Computed values

With a test of r2SCAN+U's magnetic order (no splitting calculated), we obtain for calcite-type VBO3 (R-3c) a mean altermagnetic splitting in HSE06 of 0.000 eV.
With r2SCAN meta-GGA, we obtain for orthorhombic rubidium lithium fluoride (RbLi2F3) (Pbcn) a formation energy of -3.06 eV per atom.
With DFT (PBE), we obtain for rhombohedral BaCeO3 (R-3c) a formation energy of -3.16 eV per atom. Measurements on BaCeO3 (Pnma) find a formation enthalpy of -1686.5 kJ/mol, or -3.4959 eV/atom (298.15 K, calorimetry).
Calculations on hexagonal Ta-V-Cr compound Ta4V5Cr3 (P-6m2) with r2SCAN meta-GGA yield a density of 10.85 g/cm³, an energy above competing phases of 42 meV/atom, a cohesive energy of 5.55 eV/atom and a states at Fermi level of 0.50 per eV per atom.
Calculations on orthorhombic thallium metavanadate (Pnma) with r2SCAN meta-GGA yield a formation energy of -2.09 eV per atom.
With r2SCAN+U, we obtain for Ba2CrOsO6 (P-6m2) a density of 7.50 g/cm³ and an energy above competing phases of 14 meV/atom.
With r2SCAN+rVV10, we obtain for BaCrSb (P4/nmm) a density of 5.73 g/cm³, an energy above competing phases of 110 meV/atom, a cohesive energy of 3.63 eV/atom and a states at Fermi level of 0.04 per eV per atom.
With r2SCAN meta-GGA, we obtain for rhombohedral nickel manganese iron oxide (NiMn2FeO6) (R3) a largest atomic moment of 3.63 μB, a magnetisation of 0.00 T, a size of the spin polarisation at Fermi level of 100 % and a lead of parallel spins over the best other order of -134 meV per magnetic atom.
Calculations on tetragonal cesium hexabromopalladate(IV) (I4/mmm) with r2SCAN+rVV10 yield a net magnetic moment of 0.00 μB per atom.
With r2SCAN meta-GGA, we obtain for monoclinic copper manganese gallium oxide (CuMnGaO4) (C2/c) a volume of 10.6 Å³ per atom.
Calculations on gamma-LiV2O5 with r2SCAN+U yield a density of 3.39 g/cm³ and an energy above competing phases of 20 meV/atom.
With r2SCANh, we obtain for Lu2MgTiO6 (Cm) a formation energy of -3.56 eV per atom.
Calculations on monoclinic CoNi3Ge3Sb (Pm) (no spin) with r2SCAN meta-GGA yield a formation energy of -0.17 eV per atom.
With r2SCAN+U, we obtain for rhombohedral potassium cobalt oxide (K2Co2O5) (R32) a net magnetic moment of 0.00 μB per atom.
With HSEsol, we obtain for tetragonal MgCdSi2As4 (I-4) a calculated least direct gap of 1.80 eV, a density of 4.42 g/cm³ and an energy above competing phases of -2 meV/atom.
With r2SCAN meta-GGA, we obtain for rhombohedral potassium beryllium antimonide (K4BeSb2) (R-3m) a formation energy of -0.50 eV per atom.
Calculations on Cs2Cr3S4 (Cm) with r2SCAN+rVV10 yield a density of 3.85 g/cm³, an energy above competing phases of -16 meV/atom and a cohesive energy of 3.91 eV/atom.
Calculations on hexagonal Ca3SbBO3 (P6_3/mmc) with r2SCAN meta-GGA yield a net magnetic moment of 0.00 μB per atom.
Calculations on orthorhombic ZnMoTeO6 (P2_12_12) with r2SCAN+rVV10 yield a density of 5.52 g/cm³, an energy above competing phases of 13 meV/atom and a cohesive energy of 4.74 eV/atom. Measurements on it find a density of 5.412 g/cm³ (orthorhombic, from X-ray cell).
With r2SCAN meta-GGA, we obtain for orthorhombic Li-Mn-Au compound Li2Mn4Au3 (Amm2) a volume of 15.6 Å³ per atom.
With r2SCAN meta-GGA, we obtain for orthorhombic cerium technetium iron boride (CeTcFeB6) (Imm2) a density of 6.99 g/cm³, an energy above competing phases of 34 meV/atom, a cohesive energy of 6.29 eV/atom and a states at Fermi level of 0.48 per eV per atom.
With DFT (PBE), we obtain for rhombohedral Cs6CdP2Te (R-3m) a calculated least direct gap of 1.18 eV.
With HSE06 hybrid DFT, we obtain for fcc scandium trihydride a calculated band gap of 0.00 eV.
With DFT (PBE), we obtain for tetragonal radium tungsten oxide (RaWO4) (I4_1/a) a net magnetic moment of 0.00 μB per atom.
With r2SCAN meta-GGA, we obtain for Fe4NiAl8 (I4mm) a volume of 12.4 Å³ per atom.
With an optimally tuned hybrid, we obtain for Na3As-type sodium phosphide a calculated band gap of 1.54 eV.
With r2SCAN meta-GGA, we obtain for orthorhombic calcium lanthanum nickel nitride (CaLaNiN2) (Cmcm) a net magnetic moment of 0.10 μB per atom.
Calculations on orthorhombic potassium aluminum hydride (KAlH2) (Cmcm) with HSE06 hybrid DFT yield a net magnetic moment of 0.00 μB per atom.
Calculations on NiCrOs2O8 (Cmmm) with r2SCAN meta-GGA yield a formation energy of -1.42 eV per atom.
With DFT (PBE), we obtain for CsCl-type PdAl a calculated band gap of 0.00 eV.
With r2SCAN meta-GGA, we obtain for hexagonal lanthanum rhodium germanide (LaRh3Ge2) (P6/mmm) a density of 9.33 g/cm³, an energy above competing phases of -21 meV/atom and a states at Fermi level of 0.25 per eV per atom.
Calculations on antifluorite dipotassium oxide with HSE06 hybrid DFT yield a calculated band gap of 3.15 eV.